Calculated properties

Q: What does HSE06 give for orthorhombic Li2HgGeSe4 (Pmn2_1)?
A: The calculated minimum vertical gap between the valence and conduction bands is 2.05 eV.
In the lab, Li2HgGeSe4 (Pmn21) shows a band gap of 2.27 eV (orthorhombic).

Q: What does HSE06 give for tetragonal KLaF4 (I4_1/amd)?
A: The calculated minimum vertical gap between the valence and conduction bands is 9.33 eV.